| compound | symmetry | system | theory | remark | result |
|---|---|---|---|---|---|
| monoclinic hafnium oxide | P2$_1$/c | complex of a F-for-O substitution and a H interstitial defect (F$_{O}$–H$_{i}$), charge -2, on the O site with 4 Hf at 2.14 to 2.25 Å, atom: F with 3 Hf at 2.09 to 2.33 Å and 6 O at 2.39 to 2.69 Å, part of the defect | HSE06 ΔSCF on r²SCAN geometries | such values missed their lab check, which had only other elements | F 1s binding energy minus that of fluorine substituting for oxygen in charge state +1 -2.18 eV |
| low quartz (silica) | - | complex of a F-for-O substitution and a Si vacancy (F$_{O}$–V$_{Si}$), charge +1, atom: F with 1 Si at 1.58 Å, part of the defect | r²SCAN ΔSCF | such values missed their lab check, which had only other elements; an unsure alignment | F 1s binding energy minus that of fluorine substituting for oxygen in charge state +1 -3.59 eV; initial-state contribution to the F 1s core-level shift relative to substitutional F on the O site in charge state +1 -3.87 eV |